Crystal; Symmetry; System; Theory; Remark; Result; observed
Fe3O4; Amm2; -; GGA-PBEsol; doubtful: it relaxed to a cell whose proportions differ from the given one's by over 8%; "DOS near EF (about ±0.4 eV) 0.545 states/eV per atom; highest spin moment of any atom 3.474 Bohr magnetons"; Fe3O4 (Fd-3m): ordered moment = 4 μB (powder, for Fe, 298 K, A (tetrahedral) site, room temperature uncertain)
Al1 Cu2(001); I4₁/amd, #141; film thickness 22.2 Å; HSE; -; computed bandgap 0.00 eV; -
Mn1 Ni3(100); I4/mmm, #139; film thickness 8.8 Å; GGA-PBEsol; -; magnetization M 1.22 μ_B/atom; -
TiIrCo4; F-43m; -; r²SCAN; doubtful; magnetization M 1.15 μ_B/atom; -
Rh1 Sn1 Y2(010); P2₁/m, #11; film thickness 3.9 Å; GGA-PBEsol; -; surface energy 1.23 J/m^2; -
BaHfAs2O8; C2/m; Cl substituting for O (site 2 of 3), 1 in 24; HSE; -; "computed largest eigenvalue gap in the neighborhood of the Fermi level 2.224 eV; computed ε(lowest unoccupied) − ε(highest occupied) 1.847 eV; total spin moment per cell 1 Bohr magnetons; highest spin moment of any atom 0.254 Bohr magnetons"; -
As1 Cs2 P1 Sr2; P4mm, #99; -; HSE; -; "computed largest eigenvalue gap in the neighborhood of the Fermi level 1.721 eV; computed ε(lowest unoccupied) − ε(highest occupied) 1.721 eV"; -
MgNi2Ga; P4/mmm; (110) surface, 6.2 Å film; HISS+SOC; -; work function Φ 4.47 eV; -
pyrochlore Hg₂Sb₂O₇; -; -; r2SCAN0; -; "computed largest eigenvalue gap in the neighborhood of the Fermi level 2.526 eV; computed ε(lowest unoccupied) − ε(highest occupied) 2.526 eV"; -
Al1 Fe2 Ga1 Ir2 Mn2; P4̄m2, #115; -; OFR2; -; magnetization M 1.53 μ_B/atom; -
Nb1 O4 Sc1(010); C2/c, #15; film thickness 15.7 Å; HISS; doubtful: the cells may differ in a second way, such as a distortion that only some of them made, so their differences needn't come from the stated change; conduction band minimum below the vacuum level 2.69 eV; -
KScSe2; P-3m1; -; HSE; -; "length of lattice vector a 3.971 angstrom; unit-cell parameter c 7.743 angstrom; crystallographic density Dx 3.799 g/cc; mean nearest-neighbor separation 2.879 angstrom; shortest interatomic distance d_min 2.738 angstrom"; -